Calculated properties

## gallium(III) phosphide (GaP) in #216, Ni_i at the Ga core of the Lomer edge dislocation, Burgers vector 1/2⟨110⟩, line along ⟨110⟩, glide plane (001), core structure: 5/7 ring, one defect per 15.4 Å of line
DFT-r2SCAN results
remark: the crystal between the cell's cores is strongly sheared
shortest interatomic distance to Ni at the core in charge state +1: 2.25 Å
Löwdin Q(Ni), core site, charge state +1: 0.69 e
local magnetic moment of Ni at the dislocation core, charge state +1 (Hirshfeld partitioning): 0.72 μB
distance from the dislocation core center to the most stable site, q = +1: 0.9 Å
Voronoi excess volume, before segregation, of its most favourable core site at charge +1: 9.1 %

## indium(III) phosphide (InP) in #216, In-site Ni at the 30° P-core Shockley partial, Burgers vector 1/6⟨112⟩, line along ⟨110⟩, glide plane (111), core structure: glide set, with its core atoms paired along the line, one defect per 16.7 Å of line
DFT-r2SCAN results
distance between nickel and its closest atom in the bulk, charge -1: 2.32 Å
Löwdin atomic charge on Ni in the bulk (q = -1): 0.86 e
Hirshfeld magnetic moment of Ni in the bulk in charge state -1: 1.29 μB

## additional nickel atom in the amorphous HfSiO4 matrix, charge state +1, averaged over the lowest-energy site in each cell
DFT-r2SCAN results
remark: this method missed its lab check; a learned potential made the glass
nearest-neighbour distance from Ni: 1.94 Å